DFT results

With HSE06-D3(BJ)//r²SCAN+rVV10 with a ωB97M-V cluster correction, we obtain for the reaction O-Ta(NMe2)4* + N2H4 → O-Ta(NMe2)3(NHNH2)* + HNMe2 (co-reactant's ligand exchange; following O-H* + Ta(NMe2)5 → O-Ta(NMe2)4* + HNMe2; the grafted Ta is bonded to one O of the surface) on α-cristobalite SiO2(101) with 4.9 single silanols per nm² (1.63 nm² cell) (remark: r2SCAN+rVV10 missed its lab check on barriers; a barrierless path may exist; a higher saddle may lie on the way; the saddle covers only a later part of the step) a forward barrier relative to the initial state of the path of 0.04 eV, a saddle-point energy relative to the reactant asymptote of -1.08 eV and an overall energy barrier including desorption (largest rise from any state to a subsequent one) of 1.00 eV. With HSE06-D3(BJ)//r²SCAN+rVV10, we obtain for the etch step (*Ge)(*GeF)GeF2 + HCl(g) → (*Ge)GeClF2 + *GeHF (HCl breaking the Ge-Ge chain bond; once the site has reacted with 1 F2) on Ge(110) with a single fluorine atom chemisorbed on each first-layer germanium atom (simulation cell of 1.36 nm²) (remark: r2SCAN+rVV10 missed its lab check on barriers) an activation energy from the adsorbed state of 1.55 eV, a saddle-point energy relative to the separated-reactant asymptote of 1.22 eV and an activation energy of the reverse reaction of 1.43 eV. Calculations on the reaction Si-H* + Al(iBu)3 → Si-Al(iBu)2* + isobutane (ligand exchange on a hydrogen-ended surface) on Si(100)-(2×1):H (one H per dimer atom) (in-plane supercell area of 1.18 nm²) with HSE06-D3(BJ)//r²SCAN+rVV10 (remark: not checked against measurements; crowded by its periodic images) yield an activation energy from the adsorbed state of 0.93 eV, a saddle-point energy relative to the reactant asymptote of -0.08 eV, a reverse barrier height measured from the adsorbed product state of 1.45 eV and an overall energy barrier including desorption (largest rise from any state to a subsequent one) of 0.93 eV.